Within r2SCAN+rVV10, the reaction P=O + HCl → P(Cl)-OH of one molecule with one P=O bond in BPSG with an atomic ratio B:P:Si = 3:2:14 (modeled as Si28B6P4O75) (at one 1.45 Å bond picked for a low transition state, with the attacked P bonded to 4 O, and the double bond's O to 1 P, with the molecule beside it, before it reacts) (remark: the glass is a bond-switching model) is found to have an interatomic separation of the attacked P and the double bond's O of 1.47 Å, a separation between the P under attack and the incoming molecule's Cl of 3.61 Å, a separation of the migrating hydrogen from the molecule-derived chlorine of 1.34 Å and an interatomic separation of the double bond's O and the transferred H of 1.60 Å.